Calculated properties

Compound	System	Method	Remark	Result
bare TiN(100)	reaction Hf(OiPr)4 → C12H27HfO4* + H* (by C-H scission, with the H going to the surface's N; Hf(OiPr)4 = tetraisopropoxohafnium), 1.78 nm² cell, gas at 10 Pa	transition-state theory on optB88-vdW//r2SCAN+rVV10	r2SCAN+rVV10 missed its lab check on sticking probabilities; the product can fall back, so it assumes a further step that takes 1 s	log₁₀ of the net reaction rate per surface site (s⁻¹) at 150 °C, side reactions ignored -13.8; log₁₀ of the net reaction rate per surface site (s⁻¹) at 250 °C, side reactions ignored -11.2; log₁₀ of the net reaction rate per surface site (s⁻¹) at 350 °C, side reactions ignored -9.5; log₁₀ of the net reaction rate per surface site (s⁻¹) at 450 °C, side reactions ignored -8.2
amorphous Si3N4 with 4.3 NH2 and 4.3 NH per nm²	reaction N-[C4H8O]* + Hf(NEtMe)4 → N-Hf(NEtMe)3* + [C4H8O]NEtMe* (Hf(NEtMe)4 = tetrakis(ethylmethylamido)hafnium) at a full inhibitor layer of butanal (bound by butanal → C4H8O*; 0.9 per nm²), 1.16 nm² cell, gas at 10 Pa	transition-state theory on rev-vdW-DF2//r2SCAN+rVV10	not checked against measurements; an unconfirmed saddle; crowded by its periodic images; its edge-sharing tetrahedra may be unusually reactive; one patch of a glass that a learned potential made; the product can fall back, so it assumes a further step that takes 1 s; the slab has a lower form; with estimated vibrations	log₁₀ of the net reaction rate per surface site (s⁻¹) at 150 °C, side reactions ignored -23.4; log₁₀ of the net reaction rate per surface site (s⁻¹) at 250 °C, side reactions ignored -20.1; log₁₀ of the net reaction rate per surface site (s⁻¹) at 350 °C, side reactions ignored -19.1
a-SiO2 with a surface OH coverage of 4.1 per nm²	reaction C6H12BO3* + H* → C6H13BO3 at a full inhibitor layer of pinacolborane (bound by HBpin + H* → BC6H12O2* + H2; 2.8 per nm²), 1.45 nm² supercell	transition-state theory on HSE06-D3(BJ)//r2SCAN+rVV10	r2SCAN+rVV10 missed its lab check on layers' densities and losses; one patch of a glass that a learned potential made; the loss may only thin the layer; the reference surface relaxed to a lower form; the slab has a lower form	log₁₀ of the net reaction rate per surface site (s⁻¹) at 150 °C, side reactions ignored -8.4; log₁₀ of the net reaction rate per surface site (s⁻¹) at 250 °C, side reactions ignored -4.4; log₁₀ of the net reaction rate per surface site (s⁻¹) at 350 °C, side reactions ignored -1.7; log₁₀ of the net reaction rate per surface site (s⁻¹) at 450 °C, side reactions ignored 0.2
bare W(110)	reaction Hf(NEtMe)4 → C12H31HfN4* + H* (by C-H scission; Hf(NEtMe)4 = tetrakis(ethylmethylamido)hafnium) at a full inhibitor layer of trimethoxy(propyl)silane (bound by Si(nPr)(OMe)3 → SiC5H13O2* + CH2O* + ½ H2; 2.0 per nm²), less one molecule per cell,, 1.48 nm² cell, gas at 10 Pa	transition-state theory on r2SCAN+rVV10	not checked against measurements; an unconfirmed saddle; assumes that the H is carried off; the reference layer relaxed to a lower form; with estimated vibrations	log₁₀ of the net reaction rate per surface site (s⁻¹) at 150 °C, side reactions ignored 3.6; log₁₀ of the net reaction rate per surface site (s⁻¹) at 250 °C, side reactions ignored 1.7; log₁₀ of the net reaction rate per surface site (s⁻¹) at 350 °C, side reactions ignored 0.3
a-Al2O3 with a surface OH coverage of 7.2 per nm²	reaction [C2H5O]* + MoF6 → F* + [C2H5O]MoF5 at a full inhibitor layer of ethanol (bound by EtOH + OH* → C2H5O* + H2O; 5.4 per nm²), less one molecule per cell,, 1.11 nm² supercell, gas pressure 10 Pa	transition-state theory on rev-vdW-DF2//r2SCAN+rVV10	not checked against measurements; from a constrained structure, not a true saddle; one patch of a glass that a learned potential made; the slab has a lower form; with estimated vibrations	log₁₀ of the net reaction rate per surface site (s⁻¹) at 250 °C, side reactions ignored 0.4; log₁₀ of the net reaction rate per surface site (s⁻¹) at 400 °C, side reactions ignored 0.1; log₁₀ of the net reaction rate per surface site (s⁻¹) at 550 °C, side reactions ignored -0.1
bare Mo(110)	reaction InMe3 → InMe2* + Me* (InMe3 = trimethylindium) at a full inhibitor layer of (dimethylamino)trimethylsilane (bound by SiMe3(NMe2) → SiC5H14N* + ½ H2; 2.0 per nm²), 1.54 nm² cell, gas at 10 Pa	transition-state theory on optB88-vdW//r2SCAN+rVV10	not checked against measurements; from a constrained structure, not a true saddle; other bonds change too; the inhibitors move aside, over an unknown barrier; the top may be a constrained point on the way into the layer; with estimated vibrations	log₁₀ of the net reaction rate per surface site (s⁻¹) at 150 °C, side reactions ignored -5.3; log₁₀ of the net reaction rate per surface site (s⁻¹) at 250 °C, side reactions ignored -4.6; log₁₀ of the net reaction rate per surface site (s⁻¹) at 350 °C, side reactions ignored -4.0
clean Ru(0001) surface	reaction SiH(NMe2)3 → Si(NMe2)3* + H* (SiH(NMe2)3 = tris(dimethylamino)silane) at a full inhibitor layer of aniline (bound by aniline → C6H6N* + ½ H2; 1.9 per nm²), 1.57 nm² supercell, gas pressure 10 Pa	transition-state theory on rev-vdW-DF2//r2SCAN+rVV10	not checked against measurements; assumes that the H is carried off; from a constrained structure, not a true saddle; with estimated vibrations	log₁₀ of the net reaction rate per surface site (s⁻¹) at 150 °C, side reactions ignored 1.0; log₁₀ of the net reaction rate per surface site (s⁻¹) at 250 °C, side reactions ignored 0.0; log₁₀ of the net reaction rate per surface site (s⁻¹) at 350 °C, side reactions ignored -0.6
a-HfO2 with a surface OH coverage of 6.7 per nm²	reaction [C6H6N]* + HfCp(NMe2)3 → NMe2* + [C6H6N]Hf(C5H5)(NMe2)2 (HfCp(NMe2)3 = (cyclopentadienyl)tris(dimethylamido)hafnium) at a full inhibitor layer of aniline (bound by aniline + OH* → C6H6N* + H2O; 4.2 per nm²), 1.19 nm² supercell, gas pressure 10 Pa	transition-state theory on optB88-vdW//r2SCAN+rVV10	not checked against measurements; from a constrained structure, not a true saddle; one patch of a glass that a learned potential made; the final products' energy is unknown; with estimated vibrations	log₁₀ of the net reaction rate per surface site (s⁻¹) at 150 °C, side reactions ignored -38.2; log₁₀ of the net reaction rate per surface site (s⁻¹) at 250 °C, side reactions ignored -32.3; log₁₀ of the net reaction rate per surface site (s⁻¹) at 350 °C, side reactions ignored -28.3
clean Cu(111) surface	reaction RuO4 → RuO3* + O* at a full inhibitor layer of butylphosphonic acid (bound by BuPO3H2 → PC4H10O3* + ½ H2; 5.4 per nm²), 1.48 nm² supercell, gas pressure 10 Pa	transition-state theory on r2SCAN+rVV10	not checked against measurements; a higher saddle may lie on the way; from a constrained structure, not a true saddle; the adsorbed precursor is ionized, so this holds only at about one per cell; the inhibitors move aside, over an unknown barrier; the product can fall back, so it assumes a further step that takes 1 s; with estimated vibrations	log₁₀ of the net reaction rate per surface site (s⁻¹) at 150 °C, side reactions ignored -18.5; log₁₀ of the net reaction rate per surface site (s⁻¹) at 250 °C, side reactions ignored -17.3; log₁₀ of the net reaction rate per surface site (s⁻¹) at 350 °C, side reactions ignored -16.5